Computed values

Within r2SCAN meta-GGA, Mg4Ag3Al [Im-3m] is found to have an E<sub>form</sub> of -0.14 eV/atom.
Within r2SCAN meta-GGA, a (100) slab of Ni<sub>7</sub>Si [Fm-3m] is found to have a γ<sub>surf</sub> of 2.50 J/m^2.
Within r2SCAN meta-GGA, ScCu<sub>2</sub>Al [Fm-3m] is found to have an E<sub>form</sub> of -0.43 eV/atom.
Ca<sub>2</sub>Cu<sub>7</sub>Al<sub>3</sub> [P2/m] (face: (0 0 1)) was studied in r2SCAN meta-GGA, where its surface energy γ of the (001) face with its energetically favored termination equals 0.87 J/m^2.
Within HSE06 hybrid DFT, Bi<sub>16</sub>Ti<sub>15</sub>SiO<sub>56</sub> [P-1] is found to have a computed E<sub>g</sub> of 3.78 eV.
In2Se3 [P-3m1] was studied in r2SCAN+rVV10, where its vacuum-level shift from one side of a freestanding layer to the other equals 0.00 eV.
The (021) surface of Mg3RhSn [Cmcm] was studied in DFT (PBEsol), where its γ<sub>surf</sub> equals 0.99 J/m^2.
A (011) slab of Nb<sub>2</sub>NiSi<sub>2</sub> [Immm] (without spin polarization) was studied in r2SCAN meta-GGA, where its electron work function equals 4.43 eV.
A (100) slab of 3C-SiC [F-43m] was studied in r2SCAN meta-GGA (remark: may be polar), where its γ<sub>surf</sub> equals 3.57 J/m^2. Experiment gives SiC (phase not stated) a mean surface energy of 2.8 J/m² (ceramic).
MoZn<sub>7</sub> [Fm-3m] was studied in DFT (PBEsol), where its G equals 51 GPa and its elastic modulus equals 134 GPa.
Ga<sub>2</sub>Al<sub>2</sub>GeO<sub>8</sub> [C2/m] was studied in r2SCAN (on a learned potential's structures, which DFT didn't relax again where its forces were small, with any size correction from that potential's own relaxations), where its migration energy E<sub>m</sub> for 3D diffusion of H_i equals 1.779 eV.
Within r2SCAN meta-GGA, a Cu interstitial in YHf<sub>3</sub>N<sub>4</sub> [P6<sub>3</sub>/mmc] is found to have a net cell magnetic moment change ΔM for one added Cu atom of 0.00 μ_B.